Relaxed structures from a DFT study of Si on Al's site near the interface of amorphous Al2O3 on amorphous InGa3Zn2O8

They can include metastable forms and reference structures, such as a clean host or a free molecule. Learned potentials proposed many of the starting structures, and made any amorphous part.

A periodic cell (Al51Ga30In10O158SiZn20, charge +1), relaxed in r2SCAN:
270
Lattice="11 0 0 0 11 0 0 0 25.3497" pbc="T T T"
Ga 8.355 3.895 0.223
O 7.858 9.373 0.234
O 0.281 9.904 0.284
In 2.509 3.901 0.42
Zn 7.544 0.324 0.703
Zn 3.601 0.687 0.681
O 5.612 7.191 0.748
Ga 9.58 9.091 0.93
Ga 5.538 5.228 0.952
Ga 3.426 7.333 1.001
O 5.782 3.189 1.203
O 3.68 5.463 1.161
O 8.932 5.458 1.157
In 10.965 6.188 1.245
O 1.506 7.72 1.201
O 8.967 2.818 1.614
O 2.983 2.3 1.679
Zn 10.915 2.875 1.686
O 3.285 10.12 1.738
O 0.361 0.994 1.756
Zn 1.441 9.696 1.898
O 8.978 10.553 2.14
O 6.262 0.349 2.18
O 0.759 4.471 2.336
O 9.859 7.795 2.338
Ga 6.028 2.093 2.615
O 6.007 5.497 2.794
Zn 8.295 6.412 2.759
O 3.922 7.828 2.773
Ga 10.292 0.381 3.141
O 7.251 7.998 3.122
Zn 8.662 3.696 3.258
Ga 5.613 7.277 3.299
Ga 2.806 2.012 3.455
Ga 3.848 9.88 3.454
In 7.28 10.014 3.464
O 0.371 9.832 3.602
O 4.636 2.54 3.865
O 7.266 2.453 3.946
Zn 4.76 4.572 3.884
O 0.95 6.728 3.899
Ga 10.705 8.074 3.969
O 2.856 0.353 4.148
Ga 1.254 4.826 4.078
O 10.014 1.842 4.28
O 8.726 5.249 4.302
Zn 2.804 7.14 4.31
O 5.412 9.801 4.414
O 1.739 2.95 4.584
O 3.104 5.208 4.675
O 8.63 10.68 4.945
O 2.945 8.915 5.042
O 5.148 7.23 5.141
Zn 1.589 10.337 5.122
Ga 8.32 1.532 5.201
Ga 5.491 2.463 5.554
O 5.906 4.27 5.613
O 10.069 8.02 5.67
Zn 10.727 2.909 5.827
O 0.532 4.711 5.838
Ga 4.615 8.859 5.96
O 6.671 1.189 6.152
In 7.824 4.996 6.201
Zn 4.822 5.857 6.384
O 8.776 2.884 6.484
In 2.456 3.867 6.51
Zn 10.759 6.331 6.608
O 4.052 2.43 6.74
In 9.126 9.586 6.695
O 0.589 10.305 6.722
O 4.535 10.452 7.007
O 7.1 9.175 7.242
O 0.964 2.462 7.436
Ga 6.315 10.822 7.368
O 9.192 5.75 7.499
O 6.323 6.01 7.642
O 1.312 7.052 7.564
Zn 1.566 0.614 7.722
O 3.66 5.086 7.737
O 4.229 8.049 7.769
Ga 0.861 8.764 7.804
O 8.865 0.281 8.061
In 8.024 2.22 8.435
Ga 4.448 1.914 8.453
O 10.116 8.924 8.525
O 6.119 1.145 8.72
Zn 2.936 6.723 8.669
Ga 3.873 9.774 8.677
In 6.191 7.817 8.769
O 3.139 0.747 8.916
Ga 5.44 4.824 8.919
O 2.054 9.502 8.95
O 7.116 3.984 9.084
Ga 0.347 2.72 9.184
Zn 8.762 5.143 9.256
O 9.634 3.212 9.54
O 0.24 0.878 9.738
O 4.493 3.29 9.671
O 5.463 9.663 9.678
O 1.588 3.927 9.85
Ga 9.599 10.899 9.756
O 4.858 6.295 9.938
Ga 9.516 7.91 9.938
O 7.806 7.273 9.963
Zn 1.893 0.038 10.359
O 10.123 6.246 10.36
Zn 6.292 0.212 10.568
O 8.202 0.948 10.565
O 2.24 6.947 10.687
Ga 3.081 3.333 10.826
O 9.8 9.466 11.021
In 0.829 5.466 11.116
O 2.958 9.845 11.384
O 2.423 1.776 11.581
In 9.07 2.572 11.613
Zn 7.763 6.312 11.722
Ga 4.346 6.411 11.716
O 5.306 1.046 12.043
O 10.88 3.664 12.015
O 3.451 4.699 12.034
Ga 2.197 8.331 11.968
O 8.178 4.464 12.101
O 6.014 6.922 12.383
Zn 3.686 0.183 12.553
O 10.284 1.163 12.83
Ga 1.077 1.506 12.846
Ga 9.821 9.067 12.86
O 3.478 7.483 13.027
O 8.459 7.819 12.966
O 0.6 8.245 13
Ga 6.162 1.881 13.397
O 0.636 5.559 13.369
Ga 6.697 8.252 13.513
O 1.968 0.076 13.56
O 8.014 2.164 13.621
O 5.959 3.698 13.63
Si 0.038 4.06 13.595
Zn 4.102 4.196 13.746
Al 7.786 4.098 13.777
O 6.552 10.052 13.756
O 1.18 2.951 14.034
Al 0.699 7.035 14.329
O 9.741 10.037 14.418
O 9.669 4.042 14.486
Ga 9.445 0.953 14.588
O 7.532 5.581 14.77
Al 3.759 7.509 14.858
O 4.22 5.709 15.038
O 5.513 1.374 15.102
O 5.791 7.612 15.084
O 3.395 9.313 15.107
Al 2.04 10.486 15.201
O 2.101 6.79 15.294
O 10.325 7.29 15.346
Al 6.483 10.855 15.299
O 3.279 3.432 15.465
Al 5.905 5.786 15.611
Al 8.748 6.53 15.763
O 8.085 0.38 15.887
O 10.575 1.925 15.863
Al 1.462 2.543 15.867
Al 2.573 5.134 15.904
O 2.316 1.004 16.032
Al 9.973 9.021 15.956
O 8.285 8.268 16.076
O 0.698 9.671 16.053
Al 4.798 2.709 16.155
O 0.871 4.29 16.151
Al 9.93 3.595 16.406
O 5.862 4.124 16.461
O 5.77 9.821 16.506
Al 6.621 8.235 16.731
Al 4.111 9.378 16.754
O 8.188 2.871 16.89
O 9.066 5.172 16.879
O 4.116 7.66 17.008
O 6.796 6.383 17.13
Al 7.401 4.402 17.338
Al 8.054 1.221 17.463
O 2.729 5.313 17.639
O 2.932 10.228 17.617
O 4.381 1.966 17.656
O 1.622 2.545 17.821
Al 1.188 9.632 17.794
Al 2.757 1.048 17.937
O 10.271 9.124 18.107
O 10.374 3.462 18.233
Al 2.96 6.991 18.166
O 1.492 7.963 18.228
O 6.622 0.63 18.31
Al 1.277 4.356 18.272
O 9.447 0.821 18.477
O 6.923 8.541 18.455
O 0.972 0.216 18.609
Al 0.005 1.816 18.59
O 0.206 5.738 18.574
Al 7.341 6.839 18.922
Al 9.56 5.056 18.975
Al 10.844 7.436 18.956
O 7.61 4.778 19.056
O 9.085 6.868 19.063
Al 5.226 1.567 19.206
Al 6.465 10.073 19.383
Al 9.547 10.256 19.352
O 4.806 9.36 19.633
O 3.494 0.94 19.666
O 3.551 6.822 19.794
O 1.958 4.262 20.049
O 6.056 2.917 20.124
O 6.046 6.439 20.065
O 8.049 10.081 20.221
O 0.55 1.898 20.292
Al 1.071 0.15 20.502
Al 6.223 4.703 20.522
O 5.809 0.466 20.611
Al 4.995 7.837 20.635
O 2.191 9.744 20.586
O 9.871 4.714 20.693
O 0.276 7.498 20.675
Al 3.87 10.473 20.68
Al 3.021 5.497 20.812
O 10.522 10.327 20.786
Al 1.398 3.058 21.242
O 4.453 4.606 21.381
Al 6.657 1.819 21.483
Al 1.819 8.154 21.539
Al 0.137 5.834 21.555
O 6.343 8.583 21.599
O 1.898 6.261 21.933
O 3.685 8.223 21.889
Al 7.697 9.573 21.891
O 8.335 2.352 21.972
O 7.264 4.891 22.026
O 2.77 2.452 22.247
Al 8.945 4.215 22.15
O 1.102 0.385 22.295
O 0.516 4.005 22.403
O 4.008 10.942 22.484
Al 10.71 10.174 22.607
Al 4.21 3.4 22.661
O 9.179 9.06 22.729
O 7.19 0.107 22.847
O 5.703 2.466 22.84
O 9.869 6.041 22.786
O 0.898 8.819 23.043
Al 2.573 0.831 23.051
Al 6.646 5.773 23.445
O 5.071 6.392 23.444
Al 8.53 1.367 23.464
Al 4.285 7.917 23.49
Al 5.463 10.808 23.532
Al 9.318 7.478 23.562
O 10.027 0.482 23.885
O 9.32 3.767 23.941
Al 0.085 3.986 24.074
O 7.647 7.114 24.051
O 5.458 9.146 24.149
O 4.099 3.493 24.423
O 2.957 8.024 24.647
O 2.16 0.571 24.708
Al 5.757 2.606 24.764
O 6.687 4.578 24.822
Al 1.127 8.39 24.788
O 5.177 0.872 24.907
O 7.583 1.925 24.867
O 0.966 5.182 25.007
O 10.331 7.711 25.005
O 0.557 2.612 25.087
Al 6.647 8.198 25.077
Al 0.448 0.762 25.232

A periodic cell (Al51Ga30In10O158SiZn20, net moment 1 μB), relaxed in r2SCAN:
270
Lattice="11 0 0 0 11 0 0 0 25.3497" pbc="T T T"
Ga 8.359 3.91 0.219
O 7.866 9.379 0.216
O 0.285 9.905 0.274
In 2.505 3.902 0.43
Zn 7.571 0.336 0.711
Zn 3.603 0.681 0.684
O 5.597 7.188 0.706
Ga 9.584 9.092 0.925
Ga 5.534 5.228 0.952
Ga 3.438 7.341 0.994
O 8.943 5.472 1.137
O 5.78 3.192 1.197
O 3.678 5.467 1.151
O 1.514 7.726 1.19
In 10.98 6.191 1.252
O 8.972 2.826 1.597
O 2.986 2.293 1.672
Zn 10.916 2.866 1.693
O 3.291 10.1 1.719
O 0.359 0.986 1.758
Zn 1.439 9.704 1.899
O 8.984 10.56 2.122
O 6.265 0.35 2.167
O 0.784 4.461 2.314
O 9.862 7.801 2.328
Ga 6.029 2.094 2.611
Zn 8.297 6.409 2.749
O 6.008 5.505 2.785
O 3.933 7.821 2.769
O 7.249 8.005 3.073
Ga 10.286 0.377 3.158
Zn 8.689 3.679 3.267
Ga 5.621 7.28 3.318
Ga 3.852 9.864 3.44
Ga 2.812 2.009 3.453
In 7.285 10.018 3.46
O 0.376 9.83 3.6
O 4.639 2.536 3.859
O 7.277 2.454 3.924
Zn 4.771 4.571 3.891
O 0.949 6.721 3.854
Ga 10.706 8.069 3.965
O 2.858 0.34 4.124
Ga 1.263 4.817 4.066
O 10.007 1.874 4.258
O 8.727 5.253 4.286
Zn 2.797 7.136 4.302
O 5.418 9.781 4.395
O 1.745 2.951 4.573
O 3.107 5.214 4.662
O 8.669 10.689 4.91
O 2.957 8.906 5.031
O 5.174 7.221 5.149
Zn 1.603 10.33 5.125
Ga 8.314 1.535 5.195
Ga 5.476 2.452 5.561
O 5.903 4.258 5.606
O 10.068 8.011 5.662
Zn 10.712 2.919 5.836
O 0.527 4.718 5.816
Ga 4.63 8.854 5.96
O 6.658 1.158 6.107
In 7.828 4.999 6.193
Zn 4.829 5.849 6.391
O 8.759 2.887 6.478
In 2.448 3.874 6.516
Zn 10.763 6.331 6.614
O 4.034 2.419 6.737
In 9.131 9.587 6.687
O 0.606 10.299 6.726
O 4.542 10.449 6.998
O 7.098 9.164 7.211
O 0.952 2.473 7.426
Ga 6.327 10.82 7.369
O 9.199 5.741 7.499
O 6.338 5.995 7.638
O 1.316 7.048 7.566
Zn 1.575 0.635 7.698
O 3.665 5.083 7.739
O 4.242 8.042 7.756
Ga 0.867 8.763 7.818
O 8.843 0.277 8.05
In 8.026 2.231 8.445
Ga 4.44 1.91 8.453
O 10.118 8.932 8.532
O 6.119 1.152 8.704
Zn 2.948 6.725 8.664
Ga 3.88 9.768 8.668
In 6.207 7.812 8.759
O 3.134 0.731 8.91
Ga 5.453 4.819 8.93
O 2.073 9.459 8.977
O 7.125 3.99 9.13
Ga 0.349 2.717 9.186
Zn 8.772 5.15 9.262
O 9.638 3.219 9.546
O 0.236 0.872 9.734
O 4.496 3.283 9.674
O 5.474 9.663 9.666
Ga 9.593 10.892 9.747
O 1.595 3.923 9.85
O 4.87 6.298 9.932
Ga 9.526 7.91 9.948
O 7.815 7.266 9.967
Zn 1.878 0.012 10.345
O 10.142 6.248 10.367
Zn 6.296 0.214 10.562
O 8.199 0.947 10.565
O 2.293 6.946 10.719
Ga 3.085 3.328 10.829
O 9.8 9.464 11.035
In 0.851 5.467 11.114
O 2.96 9.855 11.4
O 2.425 1.774 11.592
In 9.062 2.578 11.608
Zn 7.742 6.309 11.72
Ga 4.313 6.429 11.699
O 5.313 1.053 12.045
O 10.881 3.663 12.023
O 3.449 4.7 12.038
Ga 2.197 8.347 11.988
O 8.178 4.47 12.124
O 5.992 6.929 12.382
Zn 3.674 0.215 12.543
O 10.273 1.169 12.845
Ga 1.067 1.508 12.842
Ga 9.812 9.061 12.866
O 8.451 7.81 12.989
O 0.6 8.249 13.02
O 3.472 7.492 13.053
Ga 6.162 1.882 13.403
O 0.643 5.555 13.388
Ga 6.683 8.252 13.51
O 1.958 0.083 13.571
O 8.012 2.167 13.648
Si 0.036 4.06 13.598
O 5.958 3.698 13.659
Zn 4.104 4.203 13.744
Al 7.786 4.093 13.793
O 6.55 10.049 13.77
O 1.171 2.948 14.048
Al 0.705 7.033 14.338
O 9.735 10.035 14.428
O 9.674 4.048 14.504
Ga 9.442 0.954 14.593
O 7.53 5.574 14.792
Al 3.757 7.511 14.869
O 5.512 1.373 15.114
O 4.216 5.709 15.052
O 5.79 7.61 15.096
O 3.389 9.315 15.126
Al 2.036 10.487 15.204
O 2.1 6.792 15.317
Al 6.481 10.855 15.307
O 10.33 7.289 15.358
O 3.276 3.431 15.474
Al 5.902 5.785 15.621
Al 8.753 6.529 15.764
O 8.082 0.377 15.899
O 10.573 1.925 15.883
Al 1.461 2.542 15.872
Al 2.577 5.132 15.912
O 2.314 1.001 16.045
Al 9.972 9.02 15.956
O 8.288 8.261 16.093
O 0.696 9.673 16.064
Al 4.797 2.709 16.158
O 0.876 4.289 16.176
Al 9.928 3.596 16.412
O 5.855 4.125 16.479
O 5.769 9.82 16.517
Al 6.619 8.233 16.737
Al 4.109 9.381 16.768
O 8.185 2.875 16.899
O 9.065 5.176 16.892
O 4.12 7.663 17.023
O 6.787 6.381 17.146
Al 7.398 4.407 17.344
Al 8.052 1.223 17.468
O 2.733 5.313 17.648
O 2.932 10.228 17.636
O 4.38 1.965 17.661
O 1.622 2.543 17.832
Al 1.188 9.632 17.802
Al 2.756 1.049 17.942
O 10.272 9.123 18.121
O 10.373 3.465 18.24
Al 2.959 6.992 18.171
O 1.492 7.964 18.236
O 6.621 0.63 18.317
Al 1.272 4.358 18.265
O 9.445 0.826 18.484
O 6.923 8.542 18.463
O 0.966 0.217 18.615
Al 0.004 1.818 18.59
O 0.205 5.743 18.575
Al 7.34 6.84 18.928
Al 9.56 5.058 18.976
Al 10.841 7.439 18.961
O 7.61 4.777 19.064
O 9.083 6.869 19.074
Al 5.224 1.566 19.209
Al 6.464 10.072 19.39
Al 9.549 10.261 19.356
O 4.802 9.361 19.631
O 3.491 0.942 19.673
O 3.55 6.824 19.799
O 1.952 4.267 20.05
O 6.059 2.913 20.124
O 6.044 6.439 20.07
O 8.051 10.089 20.223
O 0.546 1.901 20.295
Al 1.069 0.155 20.505
Al 6.223 4.7 20.521
O 5.806 0.464 20.613
Al 4.994 7.838 20.635
O 2.185 9.746 20.583
O 9.874 4.713 20.693
O 0.277 7.497 20.68
Al 3.866 10.47 20.682
Al 3.02 5.497 20.811
O 10.521 10.332 20.792
Al 1.397 3.061 21.241
O 4.45 4.598 21.371
Al 6.659 1.815 21.484
Al 1.819 8.157 21.54
Al 0.14 5.832 21.558
O 6.348 8.592 21.583
O 1.902 6.264 21.935
O 3.686 8.239 21.885
Al 7.7 9.579 21.891
O 8.336 2.353 21.966
O 7.266 4.89 22.023
Al 8.946 4.218 22.148
O 2.769 2.455 22.246
O 1.105 0.388 22.296
O 0.52 4.01 22.405
O 4.007 10.945 22.482
Al 10.71 10.179 22.612
Al 4.209 3.403 22.661
O 9.18 9.061 22.728
O 7.19 0.114 22.84
O 5.703 2.469 22.837
O 9.865 6.042 22.782
O 0.9 8.823 23.04
Al 2.574 0.836 23.053
Al 6.645 5.776 23.439
O 5.071 6.394 23.396
Al 8.533 1.377 23.463
Al 4.289 7.918 23.483
Al 5.463 10.814 23.529
Al 9.319 7.479 23.561
O 10.026 0.485 23.881
O 9.321 3.761 23.933
O 7.646 7.118 24.041
Al 0.086 3.983 24.076
O 5.465 9.149 24.135
O 4.097 3.5 24.42
O 2.96 8.023 24.634
O 2.161 0.572 24.708
Al 5.755 2.608 24.764
O 6.688 4.584 24.816
Al 1.131 8.392 24.786
O 5.167 0.878 24.897
O 7.578 1.925 24.861
O 0.965 5.184 25
O 10.338 7.712 24.997
O 0.557 2.609 25.084
Al 6.651 8.206 25.072
Al 0.451 0.762 25.238

A periodic cell (Al51Ga30In10O158SiZn20, charge +1), relaxed in r2SCAN:
270
Lattice="11 0 0 0 11 0 0 0 25.3497" pbc="T T T"
Ga 8.355 3.909 0.227
O 7.86 9.379 0.219
O 0.273 9.908 0.281
In 2.508 3.905 0.431
Zn 7.553 0.329 0.712
Zn 3.592 0.679 0.676
O 5.602 7.199 0.726
Ga 9.578 9.091 0.924
Ga 5.535 5.235 0.952
Ga 3.435 7.346 0.99
O 5.788 3.191 1.204
O 3.678 5.473 1.153
O 8.941 5.467 1.153
In 10.975 6.193 1.24
O 1.51 7.728 1.185
O 8.964 2.825 1.613
O 2.982 2.292 1.671
Zn 10.911 2.872 1.689
O 3.283 10.106 1.723
O 0.353 0.992 1.759
Zn 1.435 9.697 1.897
O 8.975 10.553 2.139
O 6.265 0.35 2.182
O 0.776 4.465 2.319
O 9.86 7.797 2.325
Ga 6.031 2.095 2.618
O 6.004 5.506 2.791
Zn 8.296 6.406 2.763
O 3.923 7.823 2.772
O 7.252 7.998 3.109
Ga 10.284 0.38 3.15
Zn 8.671 3.684 3.271
Ga 5.614 7.284 3.315
Ga 3.847 9.865 3.442
Ga 2.812 2.009 3.451
In 7.282 10.013 3.471
O 0.369 9.831 3.597
O 4.637 2.544 3.862
Zn 4.767 4.578 3.894
O 0.943 6.72 3.871
O 7.266 2.453 3.951
Ga 10.701 8.071 3.961
O 2.859 0.344 4.131
Ga 1.254 4.816 4.068
O 10.004 1.853 4.279
O 8.718 5.243 4.309
Zn 2.791 7.135 4.308
O 5.41 9.776 4.4
O 1.741 2.945 4.576
O 3.1 5.207 4.671
O 8.646 10.68 4.942
O 2.941 8.909 5.035
O 5.149 7.22 5.149
Zn 1.592 10.338 5.115
Ga 8.312 1.526 5.212
Ga 5.488 2.457 5.554
O 5.9 4.267 5.62
O 10.052 8.01 5.653
Zn 10.713 2.909 5.839
O 0.522 4.704 5.823
Ga 4.609 8.85 5.961
O 6.655 1.163 6.128
In 7.816 4.987 6.214
Zn 4.808 5.859 6.403
O 8.767 2.866 6.507
In 2.452 3.87 6.504
Zn 10.749 6.327 6.597
O 4.044 2.428 6.732
In 9.128 9.581 6.702
O 0.578 10.301 6.705
O 4.531 10.442 6.995
O 7.096 9.172 7.226
O 0.964 2.461 7.436
Ga 6.308 10.816 7.372
O 9.195 5.733 7.503
O 1.335 7.043 7.498
Zn 1.56 0.604 7.707
O 3.647 5.082 7.746
O 6.317 6.005 7.651
O 4.223 8.036 7.774
Ga 0.865 8.744 7.773
O 8.865 0.264 8.091
Ga 4.441 1.915 8.446
In 8.035 2.216 8.481
O 10.126 8.861 8.487
O 6.119 1.156 8.707
Zn 2.898 6.704 8.697
Ga 3.868 9.767 8.668
In 6.187 7.822 8.765
O 3.136 0.737 8.892
Ga 5.438 4.825 8.931
O 2.046 9.497 8.921
O 7.119 3.989 9.089
Ga 0.361 2.716 9.187
Zn 8.762 5.135 9.263
O 9.659 3.225 9.574
O 0.242 0.878 9.745
O 4.487 3.288 9.665
O 5.473 9.684 9.653
Ga 9.589 10.929 9.797
O 1.569 3.927 9.886
Ga 9.514 7.906 9.922
O 4.848 6.297 9.952
O 7.789 7.315 9.973
Zn 1.897 0.017 10.335
O 10.062 6.234 10.41
Zn 6.297 0.229 10.559
O 8.203 0.998 10.577
O 2.128 6.914 10.651
Ga 3.077 3.332 10.828
O 9.803 9.468 11.004
In 0.753 5.417 11.197
O 2.974 9.811 11.341
O 2.441 1.741 11.537
In 9.144 2.602 11.661
Zn 7.832 6.312 11.718
Ga 4.418 6.376 11.746
Ga 2.197 8.293 11.91
O 3.501 4.679 12.038
O 5.319 1.029 12.051
O 8.174 4.454 12.106
O 10.915 3.668 12.193
O 6.07 6.891 12.409
Zn 3.69 0.157 12.519
O 10.284 1.078 12.792
Ga 1.07 1.46 12.779
Ga 9.848 9.082 12.848
O 3.501 7.477 12.984
O 8.5 7.817 12.976
O 0.617 8.263 12.991
Ga 6.192 1.856 13.399
O 0.694 5.579 13.4
O 1.979 0.037 13.523
Ga 6.738 8.241 13.521
O 8.042 2.137 13.634
O 5.991 3.671 13.657
Zn 4.133 4.149 13.74
Si 0.172 4.073 13.845
Al 7.817 4.09 13.787
O 6.577 10.038 13.764
O 1.265 2.809 14
Al 0.724 7.07 14.329
O 9.74 10.025 14.427
O 9.644 4.023 14.518
Ga 9.449 0.934 14.571
O 7.539 5.577 14.782
Al 3.784 7.518 14.815
O 4.224 5.706 15.002
O 5.528 1.36 15.108
O 5.797 7.607 15.083
O 3.427 9.311 15.101
Al 2.058 10.469 15.166
O 2.133 6.841 15.29
Al 6.49 10.838 15.306
O 10.349 7.288 15.358
O 3.297 3.427 15.464
Al 5.904 5.786 15.603
O 0.833 4.324 15.718
Al 8.773 6.521 15.748
Al 1.503 2.523 15.809
Al 2.572 5.148 15.827
O 8.089 0.37 15.896
O 10.573 1.919 15.866
O 2.331 0.978 16.026
Al 9.981 9.016 15.959
O 0.718 9.659 16.033
Al 4.814 2.703 16.147
O 8.293 8.247 16.081
Al 9.854 3.563 16.38
O 5.851 4.131 16.468
O 5.78 9.805 16.516
Al 6.629 8.222 16.738
Al 4.12 9.357 16.758
O 8.161 2.875 16.908
O 9.062 5.174 16.894
O 4.127 7.639 17.019
O 6.779 6.374 17.145
Al 7.381 4.424 17.346
Al 8.041 1.215 17.462
O 4.385 1.966 17.65
O 2.636 5.294 17.575
O 2.95 10.217 17.622
O 1.628 2.614 17.733
Al 1.206 9.636 17.772
Al 2.765 1.046 17.905
Al 2.939 6.968 18.136
O 10.277 9.141 18.092
O 10.409 3.485 18.176
O 1.486 7.965 18.218
O 6.616 0.628 18.317
Al 1.307 4.347 18.399
O 9.45 0.837 18.463
Al 0.008 1.822 18.524
O 6.932 8.537 18.464
O 0.993 0.247 18.557
O 0.225 5.734 18.591
Al 7.345 6.837 18.929
Al 10.848 7.446 18.948
Al 9.56 5.065 18.952
O 9.094 6.873 19.048
O 7.614 4.783 19.065
Al 5.222 1.571 19.203
Al 9.546 10.271 19.336
Al 6.461 10.066 19.388
O 4.794 9.363 19.613
O 3.476 0.956 19.655
O 3.545 6.789 19.762
O 6.056 2.916 20.126
O 1.995 4.249 20.089
O 6.045 6.438 20.07
O 0.572 1.929 20.228
O 8.053 10.108 20.213
Al 1.086 0.176 20.465
Al 6.228 4.702 20.53
O 5.786 0.465 20.609
Al 4.991 7.84 20.609
O 2.191 9.759 20.572
O 9.878 4.713 20.673
O 0.273 7.513 20.669
Al 3.875 10.488 20.665
Al 3.038 5.511 20.845
O 10.538 10.35 20.756
Al 1.396 3.036 21.266
O 4.463 4.609 21.397
Al 6.657 1.811 21.485
Al 0.127 5.846 21.544
Al 1.813 8.171 21.529
O 6.343 8.608 21.556
O 1.883 6.268 21.932
O 3.681 8.206 21.865
Al 7.699 9.587 21.879
O 8.338 2.356 21.965
O 7.272 4.891 22.026
Al 8.956 4.22 22.143
O 1.099 0.433 22.258
O 2.777 2.457 22.262
O 0.495 3.993 22.401
O 4.001 10.935 22.476
Al 10.714 10.201 22.583
Al 4.218 3.402 22.674
O 9.186 9.072 22.706
O 7.186 0.12 22.83
O 5.706 2.462 22.844
O 9.856 6.048 22.766
Al 2.571 0.829 23.046
O 0.906 8.854 23.03
Al 6.65 5.776 23.443
O 5.076 6.399 23.422
Al 8.532 1.379 23.462
Al 9.318 7.49 23.547
Al 4.285 7.919 23.473
Al 5.459 10.815 23.523
O 10.031 0.489 23.868
O 9.316 3.77 23.941
O 7.648 7.126 24.036
Al 0.082 3.976 24.078
O 5.463 9.149 24.124
O 4.104 3.498 24.432
O 2.957 8.03 24.629
O 2.149 0.556 24.697
Al 5.757 2.601 24.772
O 6.69 4.59 24.825
Al 1.128 8.404 24.777
O 5.168 0.87 24.901
O 7.581 1.921 24.867
O 0.966 5.178 24.997
O 10.338 7.715 24.985
O 0.555 2.605 25.088
Al 6.646 8.206 25.066
Al 0.443 0.76 25.236
